Computed values

1. amorphous InGaZnO4 quenched at 270 K/ps, O atom (bonded to 2 In and 1 Zn; 3.75 Å from the defect) at interstitial H (charge -1; as a hydroxyl; nearest metals In at 2.6 Å, In at 2.7 Å, Ga at 2.8 Å, In at 2.8 Å and In at 3.0 Å): r²SCAN (remark: such values missed their lab check; a learned potential made the glass; metals trap two of the electrons, and in HSE06 such forms are almost never as stable as charge +1; includes a lasting rearrangement of the glass) ¹⁷O quadrupolar coupling constant C_Q 4.54 MHz, quadrupole asymmetry parameter η 0.58